Computed values

HSE06 run on hexagonal Zr2TiNbN4 (P-6m2), neutral Zr_Nb, pure-element reservoirs, 72-atom supercell (remark: doubtful: it includes the strain energy of another functional's geometry) finished: formation energy E_f = -1.24 eV
PBEsol run on Cs2UBr6 (Fm-3m), Ta substituting for U, 1 in 4 finished: cell length a = 10.92 Å, average bond length at the dopant site (6 nearest neighbors) = 2.555 Å, volume change per atom = -2.022 %
LDA run on pyrochlore calcium pyroantimonate, neutral Ca_Sb, pure-element reservoirs, 44-atom supercell (remark: doubtful: it includes the strain energy of another functional's geometry) finished: formation energy E_f = 0.82 eV
HISS run on (10-11) rhombohedral Nb6Ni7 surface (R-3m), t_film = 4.1 Å finished: electronic density of states near the Fermi level (within about 0.2 eV) = 0.757 states/eV per atom
PBEsol run on chalcopyrite zinc germanium arsenide, Se_Zn, 1 of 16 replaced finished: calculated gap between the highest occupied and lowest unoccupied levels = 0.143 eV
r2SCAN run on orthorhombic MgLaZn2In (F222) finished: calculated bandgap = 0.00 eV
LDA run on MnSi2 (I4/mmm), (001) surface, 11.0 Å film (remark: doubtful: it includes the strain energy of another functional's geometry) finished: surface formation energy = 2.30 J/m2
PBEsol run on orthorhombic NbCo (Pnma) finished: mean atomic volume = 13.9 Å³/atom
r2SCAN run on orthorhombic La5Ru2Zn (Fmmm), neutral v_Zn, pure-element reservoirs, 32-atom supercell finished: formation energy E_f = 1.02 eV
LAK run on monoclinic Sn5Se7 (C2/m), Bi_Sn (site 3 of 3), x_Bi = 20% finished: electronic density of states near the Fermi level (within about 0.4 eV) = 0.278 states/eV per atom
r2SCAN run on cubic Fr2TlAlF6 (Fm-3m), Si_Al, 1 of 4 replaced finished: cell length a = 9.212 Å, average bond length at the dopant site (6 nearest neighbors) = 1.700 Å, volume change per atom = 2.580 %
r2SCAN run on (110) tetragonal Fe2PtPdNi2 surface (P4/mmm), t_film = 3.7 Å finished: electronic density of states near the Fermi level (within about 0.2 eV) = 0.921 states/eV per atom, maximum site-projected spin moment = 3.317 μB
PBEsol run on hexagonal Nb2CP (P63/mmc), neutral v_C, 32 atoms/cell finished: electronic density of states near the Fermi level (within about 0.4 eV) = 0.324 states/eV per atom
PBEsol+SOC run on Sc2Ru3Al (Cmmm), (010) surface, 6.6 Å film (remark: doubtful) finished: electronic density of states near the Fermi level (within about 0.2 eV) = 1.198 states/eV per atom
HSE06 run on SrTl (Pm-3m), (110) surface, 8.5 Å film finished: calculated bandgap = 0.00 eV
r2SCAN run on (110) cubic La2AuGe surface (Fm-3m), t_film = 10.5 Å finished: mean distance to the closest neighbouring atom = 3.125 Å, vertical distance between the film's topmost and bottommost nuclei = 8.040 Å, shortest interatomic distance = 3.046 Å
optB86b-vdW run on hexagonal ditantalum nitride (P-31m) finished: electronic density of states near the Fermi level (within about 0.4 eV) = 0.376 states/eV per atom
HSE06 run on (100) orthorhombic ZrPd2Cu surface (Pmmn), t_film = 4.6 Å finished: work function φ = 4.50 eV
HISS run on (100) monoclinic Co3Pt2Ni4 surface (C2/m), t_film = 11.4 Å (remark: doubtful: the cells may be in different spin or electronic states, so their differences needn't come from the stated change) finished: magnetic moment per atom = 1.19 μB/atom
r2SCAN run on trigonal SnGe4Si7 (P3m1), neutral Sn_i, 36 atoms/cell finished: largest displacement of a host atom = 1.379 Å
N12 run on monoclinic Sc2Bi2Sb2Te9 (Cm), sheet, 2L finished: calculated bandgap = 0.76 eV
HSE06 run on rhombohedral Ti3Nb2Al2C3 (R-3m), neutral Ti_Nb, pure-element reservoirs, 40-atom supercell (remark: doubtful: it includes the strain energy of another functional's geometry) finished: formation energy E_f = -0.29 eV
HSE12 run on orthorhombic Fe5Ga (Cmmm) finished: magnetic moment per atom = 2.38 μB/atom
PBEsol run on Hf2TaMoSi2 (Pmc21), (110) surface, 9.7 Å film finished: work function φ = 3.31 eV
HSE12 run on NbMo2CrN4 (P3m1), O substituting for N (next to 6 Mo), 1 in 16 (remark: doubtful: the cells may differ in a second way, such as a distortion that only some of them made, so their differences needn't come from the stated change) finished: electronic density of states near the Fermi level (within about 0.4 eV) = 0.295 states/eV per atom
N12 run on (100) tetragonal Sr2GaNbO6 surface (I4/m), t_film = 11.1 Å finished: EA = 2.89 eV
HSEsol run on (10-11) hexagonal HfCu2 surface (P6/mmm), t_film = 15.6 Å (remark: doubtful: it includes the strain energy of another functional's geometry) finished: surface formation energy = 1.88 J/m2
r2SCAN+rVV10 run on rhombohedral Y2Sc2In3N7 (R3m), neutral Sc_Y (site 1 of 2), pure-element reservoirs, 42-atom supercell finished: formation energy E_f = -0.37 eV
PET-MAD-S 1.6 (machine-learned potential) run on tetragonal Ta2NbAl2 (P4/mbm) finished: mean atomic volume = 16.9 Å³/atom
r2SCAN run on tetragonal Sr2MgAu4Si3 (P-4m2), Ge_Si (4-fold site), 1 of 12 replaced finished: cell length a = 4.405 Å, lattice constant c = 10.65 Å, average bond length at the dopant site (4 nearest neighbors) = 2.739 Å, volume change per atom = 0.424 %
HSE06 run on orthorhombic ScAlTiO5 (Cmc21), F_O (site 4 of 5), 1 of 30 replaced finished: cell length a = 3.775 Å, unit-cell edge length b = 9.839 Å, lattice constant c = 9.756 Å, average bond length at the dopant site (3 nearest neighbors) = 2.090 Å, volume change per atom = 0.679 %
r2SCAN-L run on trigonal Zr3Rh2PdAl3 (P31m) finished: electronic density of states near the Fermi level (within about 0.4 eV) = 0.487 states/eV per atom